Computed values

compound, case, theory, remark, result
amorphous HfO2 with 6.7 OH per nm², "C atom (bonded to 3 H and N) of intact adsorbed HNEtMe, coverage 0.84 per nm²", r2SCAN on r2SCAN+rVV10 geometries, "one small patch, and a learned potential made the glass", "ground-state Bader charge of C 0.35 e; Bader atomic charge q(C) in the core-hole final state, hole charge counted -0.77 e; Bader electron gain ΔN of the adsorbate in response to core ionization (overestimates the transferred charge) 0.12"
α-cristobalite SiO₂(101) slab with single (Q3) silanols at a coverage of 4.9 nm⁻², "C atom (in C5H5Mn; bonded to H, 2 C and Mn; one of 5 alike) of the adsorbed product of the step O-H* + MnCp2 → O-Mn(C5H5)* + CpH, θ = 0.61 nm⁻²", r2SCAN on r2SCAN+rVV10 geometries, the product may have lower forms, "ground-state Bader charge of C -0.10 e; Bader atomic charge q(C) in the core-hole final state, hole charge counted -1.26 e; Bader electron gain ΔN of the adsorbate in response to core ionization (overestimates the transferred charge) 0.11; initial-state ΔBE(C 1s) range across like atoms (max − min) 0.15 eV"